1. MoTa3As4 (C2, no. 5): LDA density of states within about 0.2 eV of the Fermi level 0.464 states/eV per atom
2. SrAg2Se2 (P-3m1): WC energy of formation -0.9 eV per atom
3. HfPbSc2O6 (R3, no. 146): PBEsol lowest optical phonon at the zone centre (negative if imaginary) 80.26 cm⁻¹, mean electronic relative permittivity 5.460, long-wavelength refractive index (mean over directions) 2.337, birefringence (extraordinary less ordinary index) -0.065
4. Al3CuNiIr (P4mm, no. 99): PBEsol+SOC density of states within about 0.4 eV of the Fermi level 0.268 states/eV per atom